{"compound": "Pd5SbTi", "space_group": "P4/mmm, No. 123", "system": "neutral palladium vacancy defect (VPd) (10-fold site), 28-atom supercell, elemental reference states", "method": "PET-OMAD-S (machine-learned potential)", "defect formation energy [eV]": 1.81}
{"compound": "UFeSi", "space_group": "Pnma", "system": "(010) surface, 7.7 Å film", "method": "SOGGA", "remark": "doubtful: it includes the strain energy of another functional's geometry", "surface energy [J/m²]": 2.31}
{"compound": "Au2Cd3Ni", "space_group": "P4/mmm, No. 123", "method": "PBEsol", "volume [Å³ per atom]": 17.0}
{"compound": "Mg2CdZnO4", "space_group": "I-42m", "system": "(100) surface, 4.7 Å film", "method": "HSE06", "electron affinity [eV]": 5.70}
{"compound": "AsNi2PYb", "space_group": "Fmm2, No. 42", "method": "MACE-MPA-0 (machine-learned potential)", "volume [Å³ per atom]": 15.1}
{"compound": "Y2ScZn", "space_group": "P4mm", "system": "(110) surface, 4.8 Å film", "method": "r2SCAN+SOC", "density of states within about 0.2 eV of the Fermi level [states/eV per atom]": 1.113}
{"compound": "Co8LiSi4Ti3", "space_group": "Pm-3m, No. 221", "method": "r2SCAN", "spin polarisation near the Fermi level [%]": 74.08, "largest spin moment on one atom [μB]": 0.802}
{"compound": "Mo2S3Te", "space_group": "P2/m", "method": "r2SCAN+D3(BJ)", "energy of formation [eV per atom]": -0.85}